Simulation summary

PBEsol predicts that the (0 0 1) surface plane of orthorhombic V$_3$SiC [#62] (16.7 Å slab) has a DOS near E$_F$ (about ±0.2 eV) of 0.753 states/eV per atom.

PBEsol gives PdAu3In3Sn3 [P3m1] (remark: without LO-TO splitting) a maximum zone-center phonon frequency (no LO-TO splitting) of 177 cm-1.

TM predicts that neutral Bi$_{\mathrm{Y}}$ in cubic Bi$_3$Y$_4$ [#220] (28-atom supercell) has a DOS near E$_F$ (about ±0.4 eV) of 0.842 states/eV per atom.

r2SCAN predicts that Bi$_{\mathrm{Hg}}$ in stannite HgCu$_2$SiTe$_4$ (1 of 5 replaced) has an a-axis lattice constant of 6.243 Å, a c-axis length of 11.67 Å, an average nearest-neighbor distance at the 4-coordinate dopant site of 3.041 Å and an atomic volume change ΔΩ/Ω$_0$ of 1.528 %.

r²SCAN+D3(BJ) gives As2S2Se [P21/c] a V/N of 24.1 Å³/atom.

r2SCAN predicts that Cd$_{\mathrm{B}}$ in cubic BN [#216] (1 of 27 replaced) has a substitution energy of 12.73 eV.

HISS gives the (11$\bar{2}$0) surface plane of trigonal CdBeSSe [#156] (13.3 Å slab) (remark: doubtful: it includes the strain energy of another functional's geometry) a surface energy per unit area of -0.07 J m-2.

PET-OMat-S (machine-learned potential) gives monoclinic Ni$_3$Sb$_2$As$_2$ [#14] (remark: without LO-TO splitting) a maximum zone-center phonon frequency (no LO-TO splitting) of 248 cm-1.